DFT results

CNNaO [R3m, No. 160]
functional: mBJ
calculated smallest direct gap: 7.651 eV